Calculated properties

Crystal & Symmetry & System & Method & Remark & Result \\
\hline
Hg$_2$Pb$_3$SnS$_6$ & P3m1, trigonal & - & PET-OMAD-S (machine-learned potential) & without LO-TO splitting & highest phonon wavenumber at q = 0 (without LO–TO splitting) 224 cm⁻¹ \\
CdGeTeO$_6$ & P312, trigonal & - & SevenNet-l3i5 (machine-learned potential) & without LO-TO splitting & highest phonon wavenumber at q = 0 (without LO–TO splitting) 667 cm⁻¹ \\
Sr$_2$Ag$_2$PSb & P$\bar{6}$m2, hexagonal & external pressure of 2 GPa & PBEsol & - & density of electronic states g(E) within roughly 0.2 eV on either side of the Fermi level 0.061 states/eV per atom \\
Fe7Ge & I4/mmm & - & PBEsol+DMFT & - & largest long-lived d-shell local moment in the paramagnetic state 2.368 μB; largest instantaneous d-shell magnetic moment 2.632 μB \\